HSE06@PBE predicts that tetragonal BaHf₂O₆Pb (P4/mmm, #123) has a calculated smallest direct gap of 4.817 eV.
WC gives rhombohedral Cu₃In₂Ni₃ (R3m, #160) (at 3 GPa) a density of states within about 0.2 eV of the Fermi level of 0.529 states/eV per atom.
HSE06@PBE predicts that In2AlAs3 (I-4m2) has a calculated band gap of 0.98 eV.
GFN1-xTB (tight binding) predicts that hcp Ir (P63/mmc) has an energy relative to the fcc structure of 63.26 meV/atom.